HSE gives the (110) facet of yttrium gallium garnet (Ga₅O₁₂Y₃) (terminated by half a layer of Ga over O, from the bulk band edges) an E_vac − E_CBM of 2.6 eV.
r²SCAN predicts that the (101) surface of BaCuV2O7 (space group Pnma) (ending in 2 O over Cu, V, 2 O and 2 O, from the bulk band edges) has an E_vac − E_CBM of 6.2 eV.
r²SCAN+U gives the (100) orthorhombic MnNa₅O₄ surface (space group Pmn2₁, no. 31) (terminated by NaMnO₂ over Na, from the bulk band edges) an E_vac − E_CBM of 2.0 eV.
r²SCAN+rVV10 gives the (101) tetragonal Cl₁₀K₄ORu₂ surface (space group I4/mmm, no. 139) (terminated by half a layer of K over 2 Cl, from the bulk band edges) an E_vac − E_CBM of 4.9 eV.
HSE gives the (210) surface of Al4SbAs3 (space group P-43m) (ending in Al over SbAs, from the bulk band edges) an E_vac − E_CBM of 3.9 eV.
r²SCAN gives the (01-1) surface of Pr2Mn3Sb4S12 (space group P-1) (ending in S over S, from the bulk band edges) (remark: 4f levels left out) an E_vac − E_CBM of 3.9 eV.
HSE gives the (001) orthorhombic Al₂S₄Sr surface (space group Fddd, no. 70) (terminated by half a layer of Sr over S, from the bulk band edges) an E_vac − E_CBM of 0.3 eV.
HSE gives the (101) tetragonal HoO₄V surface (space group I4₁/amd, no. 141) (terminated by Ho over 2 O, from the bulk band edges) (remark: 4f levels left out) an E_vac − E_CBM of 2.3 eV.